Compound; Space group; Case; Method; Result
hexagonal Gd5Pb3; P63/mcm; -; r²SCAN; net magnetization 4.76 μB per atom
cubic Ba2CaMoO6; Fm-3m; (210) slab; r²SCAN; γ_surf 1.03 J/m^2